DFT (LDA) gives Co substituting for Zn in ZrZnInAl [Pmmm] (1 in 8) (remark: doubtful: it includes the strain energy of another functional's geometry) a substitution energy of 0.80 eV.
HSE12 gives Sb3Te2 [R-3m] a density of states within about 0.2 eV of the Fermi level of 0.432 states/eV per atom.
DFT-r2SCAN gives Mg3La4Ag [P4/mmm] a lattice constant a of 3.952 Å and a lattice constant c of 15.59 Å.
DFT-HSE06 gives Mo$_{3}$VGe$_{5}$Si$_{3}$ [Pm] a density of states within about 0.4 eV of the Fermi level of 0.203 states/eV per atom.
DFT-PBEsol gives the Fe$_{\mathrm{Mn}}$ defect (14-fold site) in NiCo$_{5}$Mn$_{4}$ [P4/mmm] (12.5% Fe doping) a density of states within about 0.4 eV of the Fermi level of 1.165 states/eV per atom, a spin polarisation near the Fermi level of 11.41 %, a net spin moment of the cell of 36.36 μB and a largest spin moment on one atom of 2.736 μB.
DFT-r2SCAN predicts that the Pb$_{\mathrm{In}}$ defect in InMg$_{2}$NaSe$_{4}$ [I-42m] (sublattice concentration 1/5) has a net spin moment of the cell of 1 μB and a largest spin moment on one atom of 0.146 μB.
DFT-HSE06 gives a (010)-oriented surface of Hg$_{2}$CdSe$_{3}$ [Cc] (6.5 Å slab) a theoretical band gap of 1.63 eV.
PET-OMat-S (machine-learned potential) predicts that a (110)-oriented surface of L21 GaNi$_{2}$Sc (6.3 Å slab) has a surface energy of 1.31 J/m2.
optB88-vdW predicts that BiAuRb$_{2}$ [Cmcm] has a formation energy of -0.49 eV/atom.
GAM predicts that a (100)-oriented surface of CaCs$_{2}$Cl$_{2}$I$_{2}$ [I4/mmm] (5.4 Å slab) (remark: doubtful: it includes the strain energy of another functional's geometry) has a surface energy of 0.18 J/m2.
r2SCAN+rVV10 predicts that the (11-20) surface of ScSe [P-6m2] (9.0 Å film) has a surface energy of 1.00 J/m2.
DFT-r2SCAN gives a (110)-oriented surface of W$_{5}$V$_{4}$ [I4/mmm] (13.0 Å slab) a work function of 4.89 eV.
DFT-HSE06 gives the v$_{\mathrm{Al}}$[0] defect (6-fold site) in Al$_{6}$Ru$_{5}$ [C2/m] (supercell of 33 atoms) a density of states within about 0.4 eV of the Fermi level of 0.456 states/eV per atom.
PET-OMat-S (machine-learned potential) predicts that the Cu$_{\mathrm{Rh}}$ defect (13-fold site) in Al$_{2}$Rh$_{3}$Mo [P4/mmm] (sublattice concentration 1/12) has a substitution energy of 1.29 eV.
DFT-HSE06 gives a slab cut parallel to the (100) plane of AlPt$_{8}$ (approximately 8 Å thick, {110} in cubic notation) a density of states within about 0.2 eV of the Fermi level of 0.721 states/eV per atom.
DFT-PBEsol predicts that a (010)-oriented surface of Zr$_{4}$BTe$_{4}$ [C2/m] (7.5 Å slab) has a density of states within about 0.2 eV of the Fermi level of 0.389 states/eV per atom.
DFT-PBEsol gives a (10-10)-oriented surface of AuYbSb [P6$_{3}$mc] (4.0 Å slab) a surface energy of 0.93 J/m2.
DFT-r2SCAN predicts that a (100)-oriented surface of Pd$_{7}$ScGe$_{2}$ [I4/mmm] (6.0 Å slab) has a mean distance to the nearest neighbour of 2.536 Å, a distance between the film's outermost nuclei of 4.189 Å and a shortest distance between two atoms of 2.450 Å.
DFT-PBEsol gives the In$_{\mathrm{Hf}}$ defect in SnHfSrRaO$_{6}$ [F-43m] (sublattice concentration 1/4) (remark: doubtful: the cell isn't fully relaxed) a net spin moment of the cell of 0.005 μB and a largest spin moment on one atom of 0.001 μB.
DFT-r2SCAN predicts that Co$_{2}$MgLi$_{9}$O$_{3}$ [P-3m1] has a volume of 12.3 Å³/atom.
DFT-HSE06 gives a (110)-oriented surface of TlKSe$_{3}$ [Cmc2$_{1}$] (6.0 Å slab) a theoretical band gap of 2.42 eV.
DFT-HSE06 gives a (110)-oriented surface of Ni$_{5}$Pt$_{3}$ [P4/mmm] (3.8 Å slab) (remark: doubtful: it includes the strain energy of another functional's geometry) a surface energy of 1.76 J/m2.
PET-OMat-S (machine-learned potential) gives Ir$_{2}$Mn$_{3}$CrTi$_{6}$ [Amm2] a volume of 14.0 Å³/atom.
DFT-HSE06 gives a neutral C vacancy (next to 3 Nb and 3 Ti) in Ti2WNb2C5 [R3m] (40-atom cell) a density of states within about 0.4 eV of the Fermi level of 0.230 states/eV per atom.